Ca/W co-substituted Pca2₁ Hf₀.₅Zr₀.₅O₂ (Ca on 3.12% of cation sites, W on 3.12% of cation sites), cell and ions relaxed to zero stress, single Hf₁₅Zr₁₅CaWO₆₄ SQS cell, single-domain state, 1 along the long axis, 3 along P measured from the fluorite phase; GGA-PBEsol (remark: not checked against measurements); C11 348 GPa; C22 373 GPa; C33 360 GPa; C23 124 GPa; C13 105 GPa; C12 137 GPa
wurtzite-type GaN with magnesium substituted on 16.7% and tin on 16.7% of the cation sites, zero external stress, random alloy modelled by one Ga₃₂Mg₈Sn₈N₄₈ SQS, no domain walls; r²SCAN (remark: not checked against measurements); C11 301 GPa; C12 118 GPa; C13 91 GPa; C33 312 GPa; C44 81 GPa
polar orthorhombic (Pca21) Hf0.5Zr0.5O2 with Al on 3.12% of the cation sites and P on 3.12% of the cation sites, stress-free, one quasi-random Hf15Zr15AlPO64 cell, single domain, axis 1 the long one and 3 along the polarization as counted from fluorite; LDA (remark: not checked against measurements); C11 356 GPa; C22 381 GPa; C33 388 GPa; C23 136 GPa; C13 128 GPa; C12 143 GPa
Al/Ta co-substituted Pca2₁ Hf₀.₅Zr₀.₅O₂ (Al on 6.25% of cation sites, Ta on 6.25% of cation sites), coherently strained (001) film, 0% biaxial, disorder represented by one Hf₁₄Zr₁₄Al₂Ta₂O₆₄ quasirandom cell, single ferroelectric domain, 1-axis long, 3-axis parallel to the fluorite-referenced polarization; GGA-PBEsol (remark: not checked against measurements); C11 332 GPa; C22 377 GPa; C33 377 GPa; C23 128 GPa; C13 100 GPa; C12 128 GPa
ferroelectric orthorhombic ZrO₂ (space group Pca21) with 1.56% of the anion sites occupied by N and 1.56% by Cl, 0 GPa, relaxed Zr₃₂O₆₂NCl supercell, single domain, 1-axis on the long axis, 3-axis on the polarization vector as defined from cubic fluorite; LDA (remark: not checked against measurements); C11 397 GPa; C22 383 GPa; C33 365 GPa; C23 130 GPa; C13 123 GPa; C12 163 GPa
wurtzite-type AlN with calcium substituted on 25% and tin on 25% of the cation sites, zero external stress, random alloy modelled by one Al₂₄Ca₁₂Sn₁₂N₄₈ SQS, no domain walls; r2SCAN+rVV10 (remark: not checked against measurements); C11 235 GPa; C12 112 GPa; C13 100 GPa; C33 217 GPa; C44 68 GPa
polar orthorhombic (Pca21) Hf0.5Zr0.5O2 with N on 3.12% of the anion sites and compensating vacancies on 1.56% of the O sites, (111) film at -2% biaxial strain, one quasi-random Hf16Zr16O61N2 cell, single domain, axis 1 the long one and 3 along the polarization as counted from fluorite; r2SCAN+rVV10 (remark: not checked against measurements); C11 430 GPa; C22 414 GPa; C33 412 GPa; C23 145 GPa; C13 141 GPa; C12 181 GPa
ferroelectric orthorhombic ZrO₂ (space group Pca21) with 3.12% of the anion sites occupied by N and 3.12% by Cl, 0 GPa, relaxed Zr₃₂O₆₀N₂Cl₂ supercell, single domain, 1-axis on the long axis, 3-axis on the polarization vector as defined from cubic fluorite; HSE06 (remark: not checked against measurements); C11 331 GPa; C22 374 GPa; C33 376 GPa; C23 121 GPa; C13 86 GPa; C12 123 GPa
Mg/Ta co-substituted Pca2₁ Hf₀.₅Zr₀.₅O₂ (Mg on 6.25% of cation sites, Ta on 12.5% of cation sites), cell and ions relaxed to zero stress, single Hf₁₃Zr₁₃Ta₄Mg₂O₆₄ SQS cell, single-domain state, 1 along the long axis, 3 along P measured from the fluorite phase; GGA-PBEsol (remark: not checked against measurements); C11 346 GPa; C22 371 GPa; C33 365 GPa; C23 121 GPa; C13 100 GPa; C12 135 GPa
Ca/Ta co-substituted Pca2₁ Hf₀.₅Zr₀.₅O₂ (Ca on 6.25% of cation sites, Ta on 12.5% of cation sites), cell and ions relaxed to zero stress, single Hf₁₃Zr₁₃Ta₄Ca₂O₆₄ SQS cell, single-domain state, 1 along the long axis, 3 along P measured from the fluorite phase; r²SCAN (remark: not checked against measurements); C11 332 GPa; C22 378 GPa; C33 367 GPa; C23 124 GPa; C13 95 GPa; C12 127 GPa
wurtzite-type GaN with lithium substituted on 8.33% and titanium on 16.7% of the cation sites, zero external stress, random alloy modelled by one Ga₃₆Ti₈Li₄N₄₈ SQS, no domain walls; GGA-PBEsol (remark: not checked against measurements); C11 283 GPa; C12 121 GPa; C13 99 GPa; C33 282 GPa; C44 74 GPa
polar orthorhombic (Pca21) HfO2 with Y on 6.25% of the cation sites and H on 3.12% of the anion sites, stress-free, one quasi-random Hf30Y2O62H2 cell, single domain, axis 1 the long one and 3 along the polarization as counted from fluorite; GGA-PBEsol (remark: not checked against measurements); C11 374 GPa; C22 385 GPa; C33 378 GPa; C23 129 GPa; C13 115 GPa; C12 148 GPa
ZrO₂:Gd (Pca2₁, 12.5% cation-site substitution, 3.12% of O sites vacant for charge balance), coherently strained (001) film, +2% biaxial, disorder represented by one Zr₂₈Gd₄O₆₂ quasirandom cell, single ferroelectric domain, 1-axis long, 3-axis parallel to the fluorite-referenced polarization; r2SCAN+rVV10 (remark: not checked against measurements; a more distorted form of the stress-free polar phase is lower); C11 263 GPa; C22 328 GPa; C33 332 GPa; C23 112 GPa; C13 88 GPa; C12 87 GPa
Ca/W co-substituted Pca2₁ HfO₂ (Ca on 6.25% of cation sites, W on 6.25% of cation sites), cell and ions relaxed to zero stress, single Hf₂₈Ca₂W₂O₆₄ SQS cell, single-domain state, 1 along the long axis, 3 along P measured from the fluorite phase; LDA (remark: not checked against measurements); C11 396 GPa; C22 394 GPa; C33 379 GPa; C23 134 GPa; C13 127 GPa; C12 159 GPa
Pca2₁ Hf₀.₅Zr₀.₅O₂ with 3.12% Al on cation sites and 1.56% H on anion sites, cell and ions relaxed to zero stress, single Zr₁₆Hf₁₅AlO₆₃H SQS cell, single-domain state, 1 along the long axis, 3 along P measured from the fluorite phase; LDA (remark: not checked against measurements); C11 403 GPa; C22 396 GPa; C33 375 GPa; C23 134 GPa; C13 128 GPa; C12 165 GPa
polar orthorhombic (Pca21) HfO2 with La on 3.12% of the cation sites and H on 1.56% of the anion sites, stress-free, one quasi-random Hf31LaO63H cell, single domain, axis 1 the long one and 3 along the polarization as counted from fluorite; r2SCAN+rVV10 (remark: not checked against measurements); C11 393 GPa; C22 405 GPa; C33 393 GPa; C23 133 GPa; C13 116 GPa; C12 154 GPa
wurtzite BeO with 25% Zn on the cation sublattice, zero external stress, random alloy modelled by one Be₃₆Zn₁₂O₄₈ SQS, no domain walls; GGA-PBEsol (remark: not checked against measurements); C11 337 GPa; C12 128 GPa; C13 108 GPa; C33 364 GPa; C44 95 GPa
wurtzite Zn₀.₆₇Mg₀.₃₃O with 8.33% of the anions replaced by S, zero external stress, random alloy modelled by one Zn₃₂Mg₁₆O₄₄S₄ SQS, no domain walls; r2SCAN+rVV10 (remark: not checked against measurements); C11 196 GPa; C12 114 GPa; C13 101 GPa; C33 193 GPa; C44 41 GPa
polar orthorhombic (Pca21) ZrO2 with Sc on 12.5% of the cation sites and compensating vacancies on 3.12% of the O sites, (001) film at -2% biaxial strain, one quasi-random Zr28Sc4O62 cell, single domain, axis 1 the long one and 3 along the polarization as counted from fluorite; r2SCAN+rVV10 (remark: not checked against measurements; the polar phase is strongly distorted); C11 343 GPa; C22 422 GPa; C33 429 GPa; C23 166 GPa; C13 96 GPa; C12 200 GPa
polar orthorhombic (Pca21) HfO2 with La on 3.12% of the cation sites and V on 3.12% of the cation sites, stress-free, one quasi-random Hf30LaVO64 cell, single domain, axis 1 the long one and 3 along the polarization as counted from fluorite; r2SCAN+rVV10 (remark: not checked against measurements); C11 314 GPa; C22 387 GPa; C33 377 GPa; C23 126 GPa; C13 90 GPa; C12 120 GPa
Ca-substituted polar orthorhombic HfO₂ with Ca on 3.12% of cation sites, having compensating vacancies on 1.56% and uncompensated vacancies on 3.12% of its O sites, cell and ions relaxed to zero stress, single Hf₃₁CaO₆₁ SQS cell, single-domain state, 1 along the long axis, 3 along P measured from the fluorite phase; r²SCAN (remark: not checked against measurements); C11 359 GPa; C22 384 GPa; C33 380 GPa; C23 128 GPa; C13 110 GPa; C12 142 GPa
Pca2_1 Hf₀.₅Zr₀.₅O₂:(Gd,Ti) with 6.25% Gd and 3.12% Ti on the cation sublattice and 1.56% charge-compensating V_O on the O sublattice, cell and ions relaxed to zero stress, single Zr₁₅Hf₁₄Gd₂TiO₆₃ SQS cell, single-domain state, 1 along the long axis, 3 along P measured from the fluorite phase; GGA-PBEsol (remark: not checked against measurements); C11 349 GPa; C22 371 GPa; C33 371 GPa; C23 128 GPa; C13 115 GPa; C12 142 GPa
Y/Mo co-substituted Pca2₁ ZrO₂ (Y on 6.25% of cation sites, Mo on 3.12% of cation sites), cell and ions relaxed to zero stress, single Zr₂₉Y₂MoO₆₄ SQS cell, single-domain state, 1 along the long axis, 3 along P measured from the fluorite phase; LDA (remark: not checked against measurements); C11 380 GPa; C22 379 GPa; C33 360 GPa; C23 129 GPa; C13 123 GPa; C12 156 GPa
Hf₀.₂₅Zr₀.₇₅O₂:Al (Pca2₁, 6.25% cation-site substitution, 1.56% of O sites vacant for charge balance), cell and ions relaxed to zero stress, single Zr₂₃Hf₇Al₂O₆₃ SQS cell, single-domain state, 1 along the long axis, 3 along P measured from the fluorite phase; r²SCAN (remark: not checked against measurements); C11 303 GPa; C22 385 GPa; C33 395 GPa; C23 132 GPa; C13 92 GPa; C12 120 GPa
wurtzite-type ZnO with sodium substituted on 25% and indium on 25% of the cation sites, zero external stress, random alloy modelled by one Zn₂₄Na₁₂In₁₂O₄₈ SQS, no domain walls; HSE06 (remark: not checked against measurements); C11 134 GPa; C12 78 GPa; C13 69 GPa; C33 97 GPa; C44 34 GPa
Ba/Nb co-substituted Pca2₁ ZrO₂ (Ba on 6.25% of cation sites, Nb on 12.5% of cation sites), cell and ions relaxed to zero stress, single Zr₂₆Nb₄Ba₂O₆₄ SQS cell, single-domain state, 1 along the long axis, 3 along P measured from the fluorite phase; LDA (remark: not checked against measurements); C11 344 GPa; C22 336 GPa; C33 324 GPa; C23 121 GPa; C13 112 GPa; C12 145 GPa
polar orthorhombic (Pca21) ZrO2 with Tm on 6.25% of the cation sites and compensating vacancies on 1.56% of the O sites, stress-free, one quasi-random Zr30Tm2O63 cell, single domain, axis 1 the long one and 3 along the polarization as counted from fluorite; HSE06 (remark: not checked against measurements); C11 337 GPa; C22 390 GPa; C33 389 GPa; C23 129 GPa; C13 102 GPa; C12 134 GPa
HfO₂:Tb (Pca2₁, 6.25% cation-site substitution, 1.56% of O sites vacant for charge balance), cell and ions relaxed to zero stress, single Hf₃₀Tb₂O₆₃ SQS cell, single-domain state, 1 along the long axis, 3 along P measured from the fluorite phase; GGA-PBEsol (remark: not checked against measurements); C11 369 GPa; C22 378 GPa; C33 373 GPa; C23 127 GPa; C13 117 GPa; C12 148 GPa
wurtzite ZnS with 33.3% Cd on the cation sublattice, zero external stress, random alloy modelled by one Zn₃₂Cd₁₆S₄₈ SQS, no domain walls; GGA-PBEsol (remark: not checked against measurements); C11 109 GPa; C12 56 GPa; C13 46 GPa; C33 127 GPa; C44 23 GPa
wurtzite ZnO with 8.33% of the anions replaced by S, fully relaxed Zn₄₈O₄₄S₄ supercell, single-domain; LDA (remark: not checked against measurements); C11 208 GPa; C12 127 GPa; C13 115 GPa; C33 231 GPa; C44 37 GPa
non-centrosymmetric orthorhombic Pca21 HfO₂ with S on 6.25% of the anion positions, 0 GPa, relaxed Hf₃₂O₆₀S₄ supercell, single domain, 1-axis on the long axis, 3-axis on the polarization vector as defined from cubic fluorite; HSE06 (remark: not checked against measurements); C11 357 GPa; C22 358 GPa; C33 350 GPa; C23 126 GPa; C13 101 GPa; C12 157 GPa